* GaB2P3 (P3m1), (0001) plane strained biaxially by +1.6%: TM atomic volume 14.4 Å^3/atom
* AlNiCu2 (Pmm2): PET-OMat-S (machine-learned potential) (remark: without LO-TO splitting) highest-frequency Γ mode without LO–TO splitting 312 cm⁻¹
* BaScAl (I4/mmm): r2SCAN+SOC (remark: doubtful: the average over energy may be far from the value at the Fermi level itself, and can even change the other way) DOS near EF (about ±0.2 eV) 0.467 states/eV per atom
* tantalum tetraboride (P6_3/mmc): DFT (PBEsol) atomic volume 8.6 Å^3/atom
* LaYZnAl (Imm2): DFT-LDA DOS near EF (about ±0.4 eV) 0.830 states/eV per atom
* GeSi4C4Sn (I-4): r2SCAN meta-GGA theoretical VBM–CBM gap 1.30 eV
* Au2PSe4 (I-42m), fixed Cu2PSe4 cell: MS1 DOS near EF (about ±0.2 eV) 0.658 states/eV per atom
* Ga2Al2N3As (Cm): r2SCAN meta-GGA atomic volume 13.5 Å^3/atom
* Hf2NiAl (Pmm2): HISS (remark: without LO-TO splitting) highest-frequency Γ mode without LO–TO splitting 346 cm⁻¹
* SrMgAl3 (I-4m2): DFT (PBEsol) second-order elastic constant C33 114.4 GPa, second-order elastic constant C44 46.56 GPa, direction-averaged Drude plasma frequency 4.093 eV, basal-plane Drude plasma energy ħω_p 4.623 eV, bare c-axis plasma frequency ωp,c 2.739 eV, ρ0λ averaged over transport directions 22.35 10⁻¹⁶ Ω m²
* InGa3P3Sb (R3m): HISS electron effective mass 0.12 m_e
* Y3Sc2InN6 (P3m1): PET-OMat-S (machine-learned potential) modulus of rigidity (Hill average) 106.4 GPa, aggregate Young's modulus Y (VRH) 262.1 GPa, second-order elastic constant C11 320.1 GPa, second-order elastic constant C12 94.08 GPa, second-order elastic constant C13 77.74 GPa, second-order elastic constant C33 327.1 GPa